First-principles data

Formula; Symmetry; Functional; Remark; Result
F6FeO6Ta3; P21/c, monoclinic; r2SCAN+U+rVV10; -; mass per unit volume 6.11 g/cm³
CmSBr; Pmmn; HSE06; -; calculated E_g 3.59 eV
Ba2O6Ru; Amm2, orthorhombic; r2SCAN; the magnetic order is undecided; "maximum magnetic moment on an individual atom 1.07 Bohr magnetons; magnetization 0.17 T; magnitude of the spin polarisation P at the Fermi energy 100 %; energy change from FM to the most stable non-FM ordering 0.0 meV per magnetic atom"
O4PSn2; P-3, trigonal; r2SCAN+rVV10; -; formation energy per atom -1.74 eV atom⁻¹